DFT results

Formula & Functional & Remark & Result \\
\hline
1L WSSe (Se side down) on an In (101) electrode & r²SCAN+rVV10 with HSE06 band edges & this method failed a lab check: a barrier's change between two contacts, against spectra & Φ_Bn 0.677 eV; Φ_Bp 1.25 eV \\
PtO2/MgAl2S4 van der Waals heterostructure & r²SCAN+rVV10 & - & binding energy per unit area 15.0 meV/Å^2; interlayer spacing 3.04 Å; interfacial dipole 0.148 eV \\